compound, symmetry, functional, volume per atom [Å³/atom]
HfNbAsP, P63mc, PBEsol, 17.5
LaSc2NSe2, P-3m1, MACE-MPA-0 (machine-learned potential), 19.4